crystal	space group	case	functional	remark	E<sub>A</sub> − E<sub>V</sub> [eV]	deepest defect transition level, from the nearer of the VBM and CBM [eV]
As2Te2Se	R-3m	interstitial S	r²SCAN+rVV10, against HSE06's band edges	relaxed again to a volume 8% larger than its try's	0.59	0.23